Simulation summary

r2SCAN meta-GGA run on Rh2As in Fm-3m, (110) surface finished: work function φ = 4.73 eV
a thermal average over PBEsol's bands (fitted to HSE06's) run on Be2AsN3 in Imm2, carriers: holes (remark: not converged) finished: hole conductivity effective mass (HSE06 bands) = 0.942 m_0
r2SCAN meta-GGA run on FeMnO21Pb6Si6Tl in R-3 finished: maximum on-site magnetic moment = 4.32 μB, magnetisation μ_0M = 0.00 T, E(lowest non-FM order) − E(FM) = -4 meV per magnetic atom
r2SCAN+rVV10 run on BiLa2Te in R-3m finished: ΔE_f = -1.59 eV atom⁻¹